According to DFT (PBEsol), an ultrathin sheet of lead tin iodide PbSnI4 has an electron affinity χ of 3.9 eV.
At the DFT (PBE) level, the (100) surface of In2Al2S5O (C2) (4.5 Å film) shows an electron affinity χ of 5.1 eV.
According to DFT (PBEsol), a (100)-oriented orthorhombic CdZn2S2Se surface (Imm2) (thickness t = 5.9 Å) has an electron affinity χ of 3.9 eV.
According to revTPSS, the (0001) surface of SrCd2As2 (P-3m1) (22.0 Å film) has an electron affinity χ of 3.6 eV.